With ωB97M-V with measured sublimation enthalpies and rev-vdW-DF2's formation energy of the solid, we obtain for the reaction 5 Ni(dmap)2(g) + 13 Al(C2H5)3(g) → Ni5Al3(s) + 10 Al(C2H5)2(dmap)(g) + 19/2 C2H4(g) + 19/2 C2H6(g) (dmap: 1-dimethylamino-2-propoxide) (remark: this method missed its lab check) a reaction enthalpy ΔH at T = 298 K of -25.42 eV.

With DFT (r2SCAN), we obtain for Al on La's site next to interstitial H in hexagonal La2O3 (space group P-3m1) (charge +1) (remark: such values missed their lab check) an initial-state EB(defective) − EB(pristine) for O 1s, averaged over 2 atoms 3.7 Å from the defect center of 0.10 eV.

Calculations on a surface Ni atom (bonded to 4 Si, and to W of the adsorbate; 0.1 Å above the adsorbate-free surface's top heavy atom) beside intact adsorbed W(NtBu)2(NMe2)2 on bare NiSi(010), in the setting Pnma, whose b is the shortest axis (coverage 0.44 per nm²) with PBEsol ΔSCF on r2SCAN+rVV10 geometries (remark: its lab check passed, but had no case like this; the thin slab distorts; the surface is metastable, as it has a lower form; partly dissociated, with a bond stretched by over 18%; its calibration, in a metal, may not carry over) yield a Ni 2p3/2 binding energy (referenced to the Fermi level, calibrated to one measured line) of 853.23 eV.

With dielectric-dependent range-separated hybrid r2SCAN, we obtain for Ru_Mo + H adatom pair in a suspended 2H-MoS2 monolayer (remark: such values missed their lab check) an E(1+/0) - E_VBM of 1.36 eV, an E_CBM - E(1+/0) of 1.39 eV, a defect level ε(+1/0) with respect to the vacuum level of -5.30 eV, an E(0/1-) - E_VBM of 2.23 eV, an E_CBM - E(0/1-) of 0.52 eV and a defect level ε(0/-1) with respect to the vacuum level of -4.43 eV.

Calculations on the band of the symmetric Sn-H stretch of SnH3 bonded to Si (one mode per cell) at the reacting site after the step SnH4(g) → SnH3* + H* (at two bonded surface atoms (bare Si and bare Si)) on otherwise H-passivated (110) surface of Si (cell covering 1.3 square nanometres) with rev-vdW-DF2 (remark: not checked against measurements; the product may have lower forms) yield an IIR per cell (E ⊥ surface) of 60 km/mol.

Calculations on the reaction SiH3CH3* → SiH2CH3* + H* on Si-terminated Mo3Si(110) precovered with 17.7 Si per nm² (1.35 nm² cell) with RPBE//rev-vdW-DF2 (remark: not checked against measurements; the surface itself rearranges; the layer rearranges into a lower form than its reference; the search may have missed a lower arrangement of the layer) yield an energy of reaction with all species adsorbed separately of -0.63 eV.

With r2SCAN+rVV10 with HSE06 band edges, we obtain for the Au_{Ge} defect in cristobalite-like GeSe2 (space group I-42d, no. 122) (remark: such peaks were too low in GaN) an emission maximum assuming radiative electron capture by a center of charge 0 of 1.51 eV.

Calculations on a Cl atom (bonded to Al of the surface) of reacted SiHCl3 (split into Cl2HSi (on O) and Cl (on Al)) on amorphous Al2O3 with 7.2 F per nm² (coverage 0.90 per nm²) with PBEsol ΔSCF on r2SCAN+rVV10 geometries (remark: not checked against measurements; one small patch, and a learned potential made the glass; the surface is metastable, as it has a lower form; other products may be lower) yield a Cl 2p3/2 binding energy shift relative to Cl bonded to Si in gas-phase SiHCl3 of -1.85 eV.

Calculations on scandium diffusing by the vacancy mechanism in CuAl2 (space group I4/mcm, no. 140) (Al-site species + V_Al pair, chemical-potential range cut off by elemental precipitation or spontaneous vacancies, stability against other compounds not imposed) with RPBE on r2SCAN geometries (remark: the same calculation in r2SCAN missed its lab check; an upper bound; diffusion in real samples may be far faster) yield an activation energy for diffusion including vacancy formation in the copper-rich limit of 1.61 eV and an activation energy for diffusion including vacancy formation in the aluminum-rich limit of 1.83 eV.

Calculations on the product complex of the gas-phase ligand exchange NiCl2 + Al(N(CH3)2)3 → Ni(N(CH3)2)Cl + Al(N(CH3)2)2Cl (triplet) with ωB97X-V yield an additional inter-reactant Ni–N bond distance of 2.00 Å, a Mayer bond order (MBO) of the additional Ni–N bond linking the reactants of 0.59, a Hirshfeld group charge Q of the atoms originating from the first reactant of -0.20 e and a sum of atomic spin populations over the first reactant of 1.75.

Calculations on the decomposition of RhCl3* to RhCl2* + Cl* over Al/Rh-terminated RhAl(110) in the presence of coadsorbed CH3CH(CH2)CH3 (3.0 nm⁻²) (1.01 nm² of surface per periodic cell) with optB88-vdW//rev-vdW-DF2 (remark: the same calculation in rev-vdW-DF2 missed its lab check on clean surfaces' barriers; the layer rearranges into a higher form than its reference, and a lower one may exist; an adsorbed state may be short-lived; it may split as it lands) yield an intrinsic activation energy of the surface step, from the adsorbed reactant of 0.19 eV.

With LC-ωPBE-D3(BJ)/SMD//B3LYP-D4, we obtain for B-O bond cleavage of B(OH)F-OSi(OH)3 (borosilicate glass cluster) by two HF in aqueous solution (associative route in 1 M pre-associated etchant with 3 extra explicit solvent waters, an alternative to the lowest-lying route located) (remark: this method missed its lab check) a maximum Gibbs energy rise from the reactants or any minimum to a later transition state at 25 °C of 49.7 kJ/mol.

Calculations on a Zn atom (bonded to 4 O at 1.88 to 2.12 Å) in amorphous In-Ga-Zn oxide (In:Ga:Zn = 1:1:2) (defect-free, quenched sample 7) with LAK on r2SCAN geometries (remark: such values missed their lab check; a learned potential made the glass) yield a QCC C_Q for Zn-67 of 25.2 MHz.

Calculations on aqueous Si-O scission with H2F3⁻ as the etching species (Si(OSiH3)(OH)F-OSiH3 cluster for SiO2) (3 additional explicit water molecules, 1 M etchant, associative mechanism) with ωB97M-V/SMD//B3LYP-D4 (remark: this method missed its lab check) yield an electronic energy of the post-reactive complex measured from the reactants at infinite separation of -86.1 kJ/mol.

With DD-PBE0 on HSE06 geometries, we obtain for the Ni_{Zr} defect in monoclinic ZrO2 (charge +2, spin 1, about C1 symmetry, nucleus: Zr with 7 O at 2.03 to 2.38 Å, 2.38 Å from the atom with the most spin) (remark: a lower, rearranged state exists) a N↑ − N↓ in the atom's Voronoi cell of -0.020 electrons.

With DFT (r2SCAN), we obtain for an In atom (neighbours O at 2.03, 2.16, 2.17, 2.18, 2.25 and 2.36 Å; nearest metal In at 3.15 Å; 5.31 Å from the defect) at an O vacancy with one H 4.0 Å away (charge 0; as H on metal; the missing O was bonded to 4 Zn; the metals nearest to the vacant site are Zn at 1.7 Å, Zn at 1.9 Å, Zn at 2.0 Å, In at 2.5 Å and Zn at 3.2 Å) in amorphous phase of In-Ga-Zn-O with 5:1:6 cation stoichiometry (remark: not checked against measurements; a learned potential made the glass; it may ionize in a larger cell; this method's Ga and In couplings were 30 to 70% too small in two measured radicals; the isotropic part lacks core polarization; this form is never the stable one in HSE06) a ¹¹⁵In Fermi contact hyperfine coupling of 102 MHz, a ¹¹⁵In hyperfine interaction along the principal axis of weakest coupling of 100 MHz, an intermediate-magnitude principal value of the ¹¹⁵In hyperfine tensor of 100 MHz and a principal hyperfine parameter Aii of ¹¹⁵In (largest in magnitude) of 106 MHz.

Calculations on the reaction O-H* + O-TaCl4* → (O)2TaCl3* + HCl (later ligand exchange; following O-H* + TaCl5 → O-TaCl4* + HCl; the grafted Ta is bonded to one O and one OH of the surface) on amorphous InGaZnO4 with a surface OH density of 6.9 nm⁻² (calculated in a cell of 1.16 square nanometers) with r2SCAN+rVV10 (remark: one patch of a glass that a learned potential made; charges from the smooth valence density) yield a Bader charge QB (reacting O, TS) of -1.20 e, a Bader charge QB (reacting H, TS) of 0.47 e, a Bader charge QB (reacting Ta, TS) of 2.69 e and a Bader charge QB (reacting Cl, TS) of -0.53 e.

Calculations on one N2 molecule in amorphous MgSiO3 (at one cell's bottleneck, centred 1.22 Å from the nearest atom of the undisturbed glass, closest contact N to Mg 2.15 Å) with transition-state theory on r2SCAN+rVV10 (remark: not checked against measurements; a learned potential made the glass; bonds of the glass change; counted from a lower form of the glass; uncertain by an order of magnitude or more; a real film may be far more permeable) yield a common logarithm of that cell's permeation coefficient in mol/(m s Pa) for a dilute gas at 25 °C of -66.0, a common logarithm of that cell's permeation coefficient in mol/(m s Pa) for a dilute gas at 200 °C of -47.5, a common logarithm of that cell's permeation coefficient in mol/(m s Pa) for a dilute gas at 400 °C of -38.0 and a common logarithm of that cell's permeation coefficient in mol/(m s Pa) for a dilute gas at 900 °C of -28.4.

Calculations on carbon substituting for oxygen together with added hydrogen near the amorphous Al2O3/amorphous In3GaZn2O8 interface (a-In3GaZn2O8 side of interface 1, d = 5.3 Å) with hybrid DFT (HSE06) (remark: one site in one model; includes a wider rearrangement of the stack; the passivant doesn't stay bonded at the defect; an unsure charge correction; its depth differs with its charge; not checked against measurements) yield a H binding energy at fixed charge state q = +5 (free-atom reference, positive = bound) of 5.81 eV.

Calculations on the reaction B-O + CH3OH → B-OCH3 + H-O of one molecule with one B-O bond in B- and P-doped silica glass with B:P:Si = 3:2:14 (simulated as Si28B6P4O75) (at a representative 1.35 Å B–O bond, attacked B coordinated by 3 O, leaving O by 1 B and 1 Si, B–O–Si angle 149°) with r2SCAN on r2SCAN+rVV10 geometries (remark: barely checked against measurements; the glass is a bond-switching model; probably about 0.2 eV too low, to judge by coupled cluster on molecules; the attacked bond doesn't fully break; the energy may include a settling of the glass) yield an energy of the activated complex relative to the free gas and the bare glass of 1.57 eV.

Calculations on oxygen interstitial close to the amorphous La2O3/amorphous SiO2 interface (1.8 Å deep in the amorphous La2O3 measured from interface #1, number of La bonds 4 for charge +2 e and 4 for charge -2 e) with TASK (remark: one site in one model; a metastable level in HSE06; the defect moves or rebonds away from this site; not converged with the cell's size; its depth differs with its charge; the same calculation in HSE06 missed its lab check) yield a (+2/+1) charge transition level above the VBM of amorphous La2O3 of 1.01 eV.

Calculations on an O atom (bonded to 2 In and 1 Zn; 3.05 Å from the defect) at an O vacancy holding two H (charge +2; as one H on metal and a hydroxyl; the missing O was bonded to 3 In and 1 Ga; nearest metals Ga at 1.8 Å, In at 2.2 Å, In at 2.5 Å, In at 2.8 Å and In at 3.6 Å) in amorphous phase of In-Ga-Zn-O with 10:1:1 cation stoichiometry with DFT (r2SCAN) (remark: not checked against measurements; a learned potential made the glass; includes a lasting rearrangement of the glass; without the cell's charged background, about 0.2 eV higher per unit of positive charge; with the core hole its sign may differ) yield an initial-state contribution to the O 1s binding energy shift from the average over O atoms in the defect-free film of -0.03 eV and a defect-induced initial-state shift in the O 1s binding energy of the same atom of 0.09 eV.

Calculations on a Ga atom (bonded to 4 O at 1.82 to 1.89 Å) in amorphous phase of In-Ga-Zn-O with 3:2:1 cation stoichiometry (non-defective cell, melt-quench realization 6) with r2SCAN with semicore states (remark: such values missed their lab check; a learned potential made the glass) yield a nuclear quadrupole coupling constant C_Q of ⁷¹Ga of 15.0 MHz.

With PBEsol on rescaled r2SCAN geometries, we obtain for the Ti_Mo-B_i pair in Mo (space group Im-3m, no. 229) (separated by 3.50 Å, 2 host atoms adjacent to both, 6 Mo around B, 108-site supercell) (remark: not checked against measurements; the interaction reaches far, so further shells and periodic images may matter) a binding energy (positive for attraction) of 0.061 eV.